Ti₂C (Fd3̄m), arsenic replacing titanium (As_Ti), 1 in every 32 substituted
functional: LDA
remark: doubtful: it includes the strain energy of another functional's geometry
substitution energy E_sub: 3.05 eV